Computed values

Task: estimate the GGA-PBEsol result for As_Nb (7-fold site) in tetragonal Nb5Te4 [I4/m] (1 in 15).
Answer: density of states within about 0.4 eV of the Fermi level 0.617 states/eV per atom

Task: estimate the r²SCAN result for orthorhombic CoPd3PtNi4 [Fmm2].
Answer: density of states within about 0.4 eV of the Fermi level 0.909 states/eV per atom, spin polarisation near the Fermi level -66.44 %, largest spin moment on one atom 2.220 μB and energy of mixing from CoPt4Ni4 and CoPd4Ni4 in the I4/mmm structure -5.521 meV/atom

Task: estimate the AM05 result for Ag substituting for Ir in YIrAl4Si2 [P4/mmm] (1 in 4).
Answer: density of states within about 0.4 eV of the Fermi level 0.340 states/eV per atom

Task: estimate the HSE result for Sn_Pd (site 2 of 2) in D022 TaPd3 [I4/mmm] (1 in 27).
Answer: density of states within about 0.4 eV of the Fermi level 0.326 states/eV per atom

Q: What does r2SCAN+SOC give for V_Hf^{0} (next to 3 N) in trigonal Hf8Ga2C3N3 [P-3m1] (48-atom cell)?
A: The density of states within about 0.4 eV of the Fermi level is 0.242 states/eV per atom.

Q: What does GGA-PBEsol give for orthorhombic SmRh2Si2 [Fmmm]?
A: The density of states within about 0.4 eV of the Fermi level is 1.750 states/eV per atom and the spin polarisation near the Fermi level is 77.71 %.

Q: What does HSE give for TaReSi [P31m]?
A: The density of states within about 0.4 eV of the Fermi level is 0.458 states/eV per atom.

Task: estimate the HSE result for W_Hf in rhombohedral Ti3Hf2C2N3 [R-3m] (1 in 8).
Answer: density of states within about 0.4 eV of the Fermi level 0.257 states/eV per atom

Q: What does r²SCAN give for Li substituting for Cu (next to 10 Cu and 2 Ni) in NiCu8 [I4/mmm] (1 in 24)?
A: The density of states within about 0.4 eV of the Fermi level is 0.353 states/eV per atom.

Q: What does r2SCAN+rVV10 give for V_Si^{0} in orthorhombic Y3Si [Pnma] (32-atom cell)?
A: The density of states within about 0.4 eV of the Fermi level is 1.122 states/eV per atom.

Task: estimate the BEEF-vdW result for TaW3S5Se3 [P3m1].
Answer: density of states within about 0.4 eV of the Fermi level 0.193 states/eV per atom

Q: What does HSE give for tetragonal Sc2RuZn2 [I4/mmm]?
A: The density of states within about 0.4 eV of the Fermi level is 0.262 states/eV per atom.

Task: estimate the MS-B86bl result for Pb_Pt in tetragonal CaPt2O4 [P4_2/mmc] (1 in 8).
Answer: density of states within about 0.4 eV of the Fermi level 0.640 states/eV per atom

Task: estimate the TM result for Zr_La (15-fold site) in orthorhombic La3AlO [Cmcm] (1 in 18).
Answer: density of states within about 0.4 eV of the Fermi level 0.839 states/eV per atom

Q: What does DFT-LDA give for Cr_Mo in beta-Mn-type Mo3Al2C (1 in 12)?
A: The density of states within about 0.4 eV of the Fermi level is 0.664 states/eV per atom, the spin polarisation near the Fermi level is 5.03 %, the net spin moment of the cell is 1.419 μB and the largest spin moment on one atom is 1.238 μB.

Task: estimate the HSE result for SrCaBi6 [P4/mmm] (remark: doubtful).
Answer: density of states within about 0.4 eV of the Fermi level 0.471 states/eV per atom